DFT results

Crystal & System & Theory & Charge of the central P in Knizia's intrinsic atomic orbital scheme [e] & IAO partial charge of the leaving oxygen atom [e] \\
\hline
intermediate in the aqueous cleavage of the P-O bond of PO(OH)2-OPO(OH)2 (a cluster model of phosphosilicate glass) by OH⁻ & 3 further explicit waters, etchant at 1 mol/L, dissociative path; at this point: with the bond broken and nothing in its place & ωB97M-V/SMD//B3LYP-D4 & 2.17 & -0.88 \\